According to r²SCAN+D3(BJ)-ATM, ordered In0.25Ga0.25Al0.5N [No. 82] (ε_[100] = -2.4%, uniaxial) has a calculated minimum direct band gap of 2.558 eV.
According to HSE06@PBE, ZnLiPS4 [No. 82] (0.5 GPa) has a calculated minimum direct band gap of 4.179 eV.